Calculated properties

- Pd1 Ru2 Y3 (P4/mmm): r2SCAN ρλ along the worst axis 17.8 ×10⁻¹⁶ Ω m²
- AgNiPtO4 (Imma): r2SCAN+U ρλ along the worst axis 141 ×10⁻¹⁶ Ω m², transport spin polarization 100 %
- ErPt2Si2 (I4/mmm): r2SCAN ρλ along the worst axis 12.5 ×10⁻¹⁶ Ω m²
- SrPd2PtAs (P4/nmm): r2SCAN ρλ along the worst axis 24.8 ×10⁻¹⁶ Ω m²
- C3 Si3 Ta2 Ti4 (C2/c): r2SCAN ρλ along the worst axis 17.5 ×10⁻¹⁶ Ω m²
- Ir1 Mo1 Ni2 (Pnma): r2SCAN ρλ along the worst axis 22.0 ×10⁻¹⁶ Ω m²
- Ga1 Pd1 Rh1 Sc1 (I-4m2): r2SCAN ρλ along the worst axis 46.0 ×10⁻¹⁶ Ω m²
- Al1 Cu1 Ni1 (P63/mmc): r2SCAN ρλ along the worst axis 7.99 ×10⁻¹⁶ Ω m²
- Al1 B2 Fe1 Mn1 (Amm2): r2SCAN ρλ along the worst axis 35.0 ×10⁻¹⁶ Ω m²
- Zr2V3Si4 (P21/c): r2SCAN ρλ along the worst axis 23.5 ×10⁻¹⁶ Ω m²
- As4 Cr1 V2 (C2/m): r2SCAN ρλ along the worst axis 28.7 ×10⁻¹⁶ Ω m², transport spin polarization -22 %
- Al3 Ir2 Ni1 Y3 (P-62m): r2SCAN ρλ along the worst axis 33.1 ×10⁻¹⁶ Ω m²
- Pd8AgGe2 (Immm): r2SCAN ρλ along the worst axis 16.4 ×10⁻¹⁶ Ω m²
- Nb1 Pt7 (C2/m): r2SCAN ρλ along the worst axis 17.6 ×10⁻¹⁶ Ω m²
- Ca2Si9B36C (Cm): r2SCAN ρλ along the worst axis 61.1 ×10⁻¹⁶ Ω m²
- Fe1 Ni1 Pd1 (I4mm): r2SCAN ρλ along the worst axis 15.0 ×10⁻¹⁶ Ω m², transport spin polarization 41 %